First-principles data

Task: estimate the transition-state theory on rev-vdW-DF2//r²SCAN+rVV10 (no better than guessing on published processes) result for the initial uptake of bis(tert-butylimido)bis(dimethylamido)molybdenum with no inhibitor on bare Mo(110) against ZrO2(-111) (monoclinic, hydroxylated, 4.5 bridging OH per nm²) (precursor supplied at 10 Pa) (remark: this method missed its lab check on sticking probabilities; first steps on ideal surfaces, not a film's selectivity; the limits are for a further step that takes 1 s or no time; this approach missed its lab check on selectivity; uptake on Mo(110) may be too high).
Answer: lower limit of log10 of the uptake rate on Mo(110) over that on ZrO2 (250 °C) 0.2, lower limit of log10 of the uptake rate on Mo(110) over that on ZrO2 (350 °C) 1.9, upper limit of log10 of the uptake rate on Mo(110) over that on ZrO2 (250 °C) 1.9 and upper limit of log10 of the uptake rate on Mo(110) over that on ZrO2 (350 °C) 3.3